{"formula": "Ge", "case": "Si–H defect pair (Si_{Ge}–H_{i}), at the measured lattice, charge -1, C3v symmetry, local vibrational mode: the 2nd highest of 3, a bend or wag of H across its bond to Si, 2-fold degenerate", "xc": "r2SCAN", "remark": "the cell may be too small", "harmonic wavenumber [cm-1]": 819, "harmonic wavenumber (64-site cell, one k-point) [cm-1]": 835, "harmonic wavenumber (D in place of the defect's H) [cm-1]": 585}
{"formula": "α-quartz SiO2", "case": "interstitial Si, charge +2, C1 symmetry, local vibrational mode: the 2nd highest of 3 found about its light atoms, mostly of atoms other than the defect's Si, in a phonon gap", "xc": "r2SCAN", "remark": "its lab check passed, but had no case like this; further local modes may be missing", "harmonic wavenumber [cm-1]": 1014, "harmonic wavenumber (³⁰Si in place of ²⁸Si at the defect's Si) [cm-1]": 1012}
{"formula": "hydroxylated α-Al2O3(1-102) slab bearing 4.1 terminal and 4.1 bridged OH per square nanometer of surface", "case": "band of the O-H stretch of hydrogen-bonded OH bonded to three Al (5 modes per cell), 1.2 nm² cell", "xc": "rev-vdW-DF2", "remark": "such values missed their lab check in r2SCAN+rVV10", "harmonic wavenumber (intensity-weighted mean) [cm-1]": 2675}
{"formula": "diamond cubic Si", "sg": "Fd-3m", "case": "C on Si's site next to interstitial N, charge +1, Cs symmetry, local vibrational mode: the highest of 5, mainly a stretch of Si-N", "xc": "r2SCAN", "harmonic wavenumber [cm-1]": 894, "harmonic wavenumber (64-site cell, one k-point) [cm-1]": 889, "harmonic wavenumber (¹⁵N in place of ¹⁴N at the defect's N) [cm-1]": 873, "harmonic wavenumber (³⁰Si in place of ²⁸Si at a Si 1.69 Å from the defect's N) [cm-1]": 885}
{"formula": "(0001) surface of β-Si3N4 bearing 6.0 NH2 and 6.0 NH per square nanometer", "case": "band of the antisymmetric N-H stretch of weakly hydrogen-bonded NH2 bonded to Si (7 modes per cell) at the reacting site before the step N-H* + MoF6 → N-MoF5* + HF, 1.5 nm² cell", "xc": "r2SCAN+rVV10", "remark": "such values missed their lab check in r2SCAN+rVV10", "harmonic wavenumber (intensity-weighted mean) [cm-1]": 3600, "harmonic wavenumber with D in place of H [cm-1]": 2654}
{"formula": "gaseous WFCl", "case": "name: chlorofluorotungsten", "xc": "ωB97X-D3(BJ)", "remark": "a ground state's spin is unsure", "harmonic wavenumber (mode 1 of 4 in ascending order) [cm-1]": 40, "harmonic wavenumber (mode 2 of 4 in ascending order) [cm-1]": 46, "harmonic wavenumber (mode 3 of 4 in ascending order) [cm-1]": 433, "harmonic wavenumber (mode 4 of 4 in ascending order) [cm-1]": 705}
{"formula": "4H-SiC", "sg": "No. 186", "case": "Mg–C defect pair (Mg_{Si}–C_{i}), 4H polytype, charge -2, Cs symmetry, local vibrational mode: the 3rd highest of 3, in a phonon gap", "xc": "PBEsol at r2SCAN's lattice", "remark": "its lab check passed, but had no case like this", "harmonic wavenumber [cm-1]": 649}
{"formula": "AlN", "case": "C in an interstitial position, charge +2, C3v symmetry, local vibrational mode: the only one, mainly a stretch of N-C", "xc": "PBEsol at r2SCAN's lattice", "harmonic wavenumber [cm-1]": 1954}
{"formula": "Si0.5Ge0.5(100)-(2×1), with one H on each dimer atom", "case": "band of the symmetric C-H stretch of CH3 bonded to N (6 modes per cell) at the reacting site after the step Si-H* + Hf(NMe2)4 → Si-Hf(NMe2)3* + HNMe2, 1.2 nm² cell", "xc": "rev-vdW-DF2", "remark": "one random arrangement of the alloy; the product may have lower forms", "harmonic wavenumber (intensity-weighted mean) [cm-1]": 2860}
{"formula": "monoclinic HfO2", "case": "N–H defect pair (N_{O}–H_{i}), charge 0, at a 3-fold site of O, C1 symmetry, local vibrational mode: the highest of 2, mainly a stretch of N-H", "xc": "RPBE at r2SCAN's lattice", "harmonic wavenumber [cm-1]": 3346}
{"formula": "wurtzite BeO", "sg": "No. 186", "case": "B–H defect pair (B_{Be}–H_{i}), charge -2, C1 symmetry, local vibrational mode: the highest of 3, mainly a stretch of B-H", "xc": "HSE06 at r2SCAN's lattice", "harmonic wavenumber [cm-1]": 3003}
{"formula": "gaseous TiCl2I⁺", "case": "singlet, cation of: dichloroiodotitanium", "xc": "ωB97X-D3(BJ)", "harmonic wavenumber (mode 1 of 6 in ascending order) [cm-1]": 88, "harmonic wavenumber (mode 2 of 6 in ascending order) [cm-1]": 103, "harmonic wavenumber (mode 3 of 6 in ascending order) [cm-1]": 120, "harmonic wavenumber (mode 4 of 6 in ascending order) [cm-1]": 353, "harmonic wavenumber (mode 5 of 6 in ascending order) [cm-1]": 532, "harmonic wavenumber (mode 6 of 6 in ascending order) [cm-1]": 582}
{"formula": "bixbyite In2O3", "case": "Al–C defect pair (Al_{In}–C_{O}), charge +2, C1 symmetry, local vibrational mode: the 3rd highest of 7", "xc": "HSE06 at r2SCAN's lattice", "remark": "its lab check passed, but had no case like this; the structure may be metastable in r2SCAN", "harmonic wavenumber [cm-1]": 824}
{"formula": "bare Ru(0001)", "case": "band of the O-C stretch of CH3 bonded to O (mixed with the skeletal bend at Ru bonded to O and 9 Ru; one mode per cell) at the reacting site before the step OMe* + H* → MeOH (earlier: MeOH dissociates at a bond to H), 1.0 nm² cell", "xc": "rev-vdW-DF2", "remark": "such values missed their lab check in r2SCAN+rVV10", "harmonic wavenumber [cm-1]": 975}
{"formula": "InGaZnO4", "sg": "No. 10", "case": "Si–O defect pair (Si_{Ga}–O_{i}), Ga and Zn ordered in rows, charge -1, C1 symmetry, local vibrational mode: the 3rd highest of 4", "xc": "PBEsol at r2SCAN's lattice", "remark": "its lab check passed, but had no case like this", "harmonic wavenumber [cm-1]": 768}
{"formula": "hydroxylated β-Ga2O3(010) surface with 5.8 terminal and 5.8 bridging OH groups per nm²", "case": "band of the bend of OH bonded to two Ga (the 2nd highest in wavenumber of 6 such; 4 modes per cell), 1.4 nm² cell", "xc": "r2SCAN+rVV10", "remark": "such values missed their lab check in r2SCAN+rVV10; noisy force constants", "harmonic wavenumber (intensity-weighted mean) [cm-1]": 1166, "harmonic wavenumber with D in place of H [cm-1]": 867}